LiZrSe2 (space group I41/amd, No. 141); DFT-r2SCAN; least plasma energy over polarisations 1.79 eV; ratio of the second-greatest to the greatest of the three principal plasma energies 1; share of sunlight that a flat surface absorbs 61 %; transmittance of daylight through a film 200 nm thick 6 %; plasmonic quality −ε1/ε2 at 555 nm 0.00; reflectance at 555 nm 19 %
TlAsS2 (space group Cc, No. 9); DFT-r2SCAN; density 5.36 g/cm³; energy above competing phases 36 meV/atom; cohesive energy 3.01 eV/atom; vs lab value: TlAsS2 (lorandite, P21/c): density = 5.53 g/cm³ (calculated from cell, X-ray)
SnGeO3 (space group R-3); DFT-r2SCAN; formation energy -1.67 eV/atom
PbF2 (space group Fm-3m); DFT-HSE06 (remark: or more); least vertical distance from the electrons' band to the next, near its edge, in HSE06 3 eV
HfZnGa2 (space group I4/mmm, No. 139), (116) surface; DFT-PBEsol; work function 4.18 eV
ordered RuGe0.75Si0.25 (space group R3, No. 146); DFT-r2SCAN; shear modulus 95 GPa; Young's modulus 245 GPa
Ag4Hf3S8 (space group P213); DFT-HSE06; calculated band gap 2.18 eV
Ca4HfTi3Si4O20 (space group P-1, No. 2); PBE0, of the electrons alone, at long wavelengths; birefringence 0.142; refractive index 1.898
Ti3BeB5 (space group P-62m, No. 189); DFT-PBEsol; phonon-limited resistivity at 300 K along the best direction 6.48 μΩ cm; ratio of the highest to the lowest resistivity by direction 1.68; phonon-limited resistivity at 77 K by Ziman's formula 0.21 μΩ cm; rise of the phonon-limited resistivity with temperature at 300 K 0.537 % per K; Drude lifetime of the electrons at 300 K 33.1 fs; plasma energy in PBEsol 4.44 eV
Ca2MgBi2 (space group Pm, No. 6); r²SCAN+rVV10; calculated band gap 0.29 eV
NaNi3O6 (space group C2/m, No. 12); r²SCAN+U; calculated band gap 0.81 eV
Ti3GeN2 (space group P63/mmc, No. 194), (10-12) surface; DFT-r2SCAN; work function 3.52 eV